DFT (PBE) predicts that ordered InP₀.₆As₀.₄ (Cm, no. 8) has an atomic volume of 27.7 Å³ per atom.
DFT (PBE) gives ordered CsCl₀.₅Br₀.₅ (P4/mmm, no. 123) (in the unit cell of Tl₂ClBr) a ⟨d_NN⟩ of 3.420 Å and a mean distance between the cesium site and the 14 closest atoms of 3.671 Å.
PBE+D3 gives CaSi₆ (Cmcm, no. 63) a N(E) within ~0.4 eV of E_F of 0.251 states/eV per atom.
DFT (r2SCAN) gives Mo4IrPt2Ag (Pmm2) a lattice constant a of 2.743 Å, a unit-cell parameter b of 4.490 Å, a c of 9.923 Å, a density ρ of 14.60 g/cm^3, a ⟨d_NN⟩ of 2.740 Å and a shortest Ir–neighbor distance in the first coordination shell of 2.743 Å.
LAK gives TiVN2 (Pmm2) (+2% biaxial strain in the (010) plane) an atomic volume of 9.7 Å³ per atom.
DFT (LDA) gives tetragonal YOCl (P4/nmm) a lowest q = 0 optical phonon frequency ν_opt (minus sign if imaginary) of 108.9 1/cm, a ⟨ε_∞⟩ of 4.504, a static refractive index n(0) averaged over directions of 2.122 and a birefringence (n_e − n_o) of -0.057.
PET-OMAD-S (machine-learned potential) predicts that CoAuInBi (Pmn2₁, no. 31) (strained +3% in shear between [001] and [010]) has a total energy per atom referenced to zero strain of 1.595 meV/atom and a τ_shear of 0.861 GPa.
PET-MAD-S 1.6 (machine-learned potential) gives Sc₂InN₃ (P3̄m1, no. 164) a bulk modulus K of 194 GPa.
SCAN gives ordered BaHf₀.₅Zr₀.₅O₃ (P4/mmm, no. 123) (-2.4% equibiaxial strain in (110)) a calculated E_g (direct) of 3.899 eV.
DFT (PBE) gives Cu2LiScF6 (Fm-3m) (at 6 GPa) a lattice constant a of 7.703 Å, a density ρ of 4.257 g/cm^3, a ⟨d_NN⟩ of 2.054 Å and a mean distance between the copper site and the 12 closest atoms of 2.724 Å.
PET-OMat-S (machine-learned potential) predicts that rhodochrosite (manganous carbonate) (R3̄c, no. 167) (+0.5% axial strain in the [112̄0] direction) has a total energy per atom referenced to zero strain of 0.129 meV/atom and a uniaxial stress (+ tensile, − compressive) of 0.784 GPa.
DFT (r2SCAN) gives ordered Ba₀.₅Sr₀.₅ZrO₃ (Pmm2, no. 25) (+1.5% equibiaxial strain in (001)) a total energy per atom referenced to zero strain of 7.081 meV/atom and a mean in-plane stress (negative in compression) of 5.048 GPa.
DFT (PBEsol) gives LaYCo₄Au₄As₄ (Pm, no. 6) a calculated energy band gap of 0.00 eV.
rSCAN gives PdNiSi (P6₃/mmc, no. 194) a N(E_F) of 0.479 states/eV per atom.
DFT (PBE) predicts that AgCdVO₄ (Pnma, no. 62) (uniaxial ε_[001] = -3.6%, ε_⊥ = 0) has a calculated energy band gap of 1.84 eV.
EAM (force field) gives CoAu3 (Pm-3m) (remark: not the ground state; without LO-TO splitting) a highest optical phonon frequency at Γ of 161 1/cm.
DFT (LDA) gives Zr5Al2C3 (R-3m) (+1% biaxial strain in the (0001) plane, other dimensions held) a N(E) within ~0.2 eV of E_F of 0.283 states/eV per atom.
DFT (PBEsol) gives PdPt₃Ge₂Si₂ (Pm, no. 6) a N(E) within ~0.2 eV of E_F of 0.265 states/eV per atom.
CHGNet 0.3.0 (machine-learned potential) gives half-Heusler TiPtSn (+1.5% equibiaxial strain in (001)) a total energy per atom referenced to zero strain of 1.337 meV/atom and a mean in-plane stress (negative in compression) of 0.949 GPa.
rev-vdW-DF2 predicts that BiSbS₃ (P3m1, no. 156) (in the unit cell of MoSbS₃) has a calculated energy band gap of 0.00 eV.
DFT (LDA) gives TiMoN₂ (P3̄m1, no. 164) (biaxially strained by +1.5% in the (0001) plane, cell otherwise fixed) (remark: doubtful) a N(E) within ~0.2 eV of E_F of 0.293 states/eV per atom.
MACE-MPA-0+D3(BJ) (machine-learned potential) predicts that ordered Cd₀.₅Hg₀.₅BrI (P4̄m2, no. 115) has an atomic volume of 36.7 Å³ per atom.
DFT (PBEsol) gives D022 niobium trialuminide (+1.5% equibiaxial strain in (001)) a N(E) within ~0.2 eV of E_F of 0.138 states/eV per atom, a total energy per atom referenced to zero strain of 7.049 meV/atom and a mean in-plane stress (negative in compression) of 4.750 GPa.
DFT (PBEsol) predicts that BaLa2HfO6 (P4/mmm) (remark: without LO-TO splitting) has a highest optical phonon frequency at Γ of 613 1/cm.
DFT (PBE) predicts that Na₂V₂O₃S₃ (R3m, no. 160) has a density ρ of 3.248 g/cm^3, a ⟨d_NN⟩ of 2.209 Å, a lattice constant a of 5.619 Å, a c of 16.38 Å and an average V-site bond length (first coordination sphere) of 2.043 Å.
rev-vdW-DF2 gives NbSn2S6 (P-3m1) (at 6 GPa) a calculated energy band gap of 0.00 eV.
PET-OMat-S (machine-learned potential) gives cesium manganese triiodide (CsMnI₃) (P6₃/mmc, no. 194) an enthalpy of formation of -1.05 eV/atom.
rev-vdW-DF2 gives Ge₂As₂Te₅ (P3̄m1, no. 164) (+1.6% equibiaxial strain in (0001)) a total energy per atom referenced to zero strain of 3.591 meV/atom and a mean in-plane stress (negative in compression) of 1.295 GPa.
SevenNet-0 (machine-learned potential) gives InGa₂PBi₂ (I4̄m2, no. 119) (remark: doubtful: it relaxed to a cell whose proportions differ from the given one's by over 8%) an atomic volume of 30.2 Å³ per atom.
DFT (PBE) predicts that ordered In₀.₂₅Ga₀.₂₅Al₀.₅Sb (P4̄m2, no. 115) (+1% axial strain in the [110] direction) (remark: doubtful: the gap is so narrow that the bands may be inverted) has a hole effective mass (harmonic mean over directions) of 0.049 m0.
PBEsol+D3(BJ) gives Al2Pb (P-3m1) an atomic volume of 21.0 Å³ per atom.
revPBE predicts that Li3Zr2Ir3B (R3m) (-0.75% uniaxial strain along [0001]) has a N(E) within ~0.2 eV of E_F of 0.576 states/eV per atom.